DFT results

r²SCAN with spin–orbit coupling run on NaBS2O8 in P2/c, n-type conduction finished: Seebeck coefficient S at T = 300 K and doping concentration 1e+18 cm⁻³ = -426 μV K⁻¹, Seebeck coefficient S at T = 300 K and doping concentration 1e+19 cm⁻³ = -233 μV K⁻¹, Seebeck coefficient S at T = 300 K and doping concentration 1e+20 cm⁻³ = -79 μV K⁻¹
r2SCAN run on Cs2CdV2O6Cl2 in Cm finished: ion-clamped dielectric constant = 3.19, ionic dielectric constant = 6.46, refr. index = 1.79, linear birefringence = 0.087, R (below Eg) = 0.079, optical polarizability = 27.7 Å³ per formula unit
r²SCAN with spin–orbit coupling run on SrGa2S4 in Cccm, electrons finished: maximum PF/τ at 300 K = 5.7 ×10¹⁰ W/(m K² s), maximum PF/τ at 600 K = 16 ×10¹⁰ W/(m K² s), maximum PF/τ at 900 K = 26 ×10¹⁰ W/(m K² s)
r2SCAN run on KNaGdNbO5 in P4/nmm, at 300 K finished: upper cut-off frequency enclosing 50% of the integrated spectral thermal conductivity κ(ω) for 100 nm grains = 64 cm-1, upper cut-off frequency enclosing 90% of the integrated spectral thermal conductivity κ(ω) for 100 nm grains = 389 cm-1
r²SCAN with spin–orbit coupling run on Mo3Te2S4 in P3m1, positive charge carriers (holes) (remark: The undoped crystal's own electrons and holes change the coefficient by 10 μV/K or more up to 10²⁰ per cm³ at 300 K, up to 10²¹ at 600 K and up to 10²¹ at 900 K, and the second set's often at heavier doping and lower temperature too. Those values, of which some even have their sign reversed, hang on the overlap, and on giving electrons and holes the same relaxation time. r2SCAN can close a real gap. HSE06 gives these bands no gap) finished: Seebeck coefficient S at T = 300 K and doping concentration 1e+18 cm⁻³ = 11 μV K⁻¹, Seebeck coefficient S at T = 300 K and doping concentration 1e+19 cm⁻³ = 12 μV K⁻¹, Seebeck coefficient S at T = 300 K and doping concentration 1e+20 cm⁻³ = 22 μV K⁻¹, Seebeck coefficient S at T = 300 K and doping concentration 1e+21 cm⁻³ = 20 μV K⁻¹
r²SCAN with spin–orbit coupling run on ordered SrSe0.2S0.8 in C2/m, n-type conduction finished: maximum PF/τ at 300 K = 10 ×10¹⁰ W/(m K² s), maximum PF/τ at 600 K = 29 ×10¹⁰ W/(m K² s), maximum PF/τ at 900 K = 51 ×10¹⁰ W/(m K² s)
r²SCAN+rVV10 run on 1T-ZrS2 finished: shortest Zr–S bond length = 2.57 Å
r2SCAN run on RbAu(IO3)4 in C2, T = 300 K finished: lattice thermal conductivity along the a axis = 1.1 W m⁻¹ K⁻¹, b-axis lattice thermal conductivity = 0.56 W m⁻¹ K⁻¹, κL along c = 1.1 W m⁻¹ K⁻¹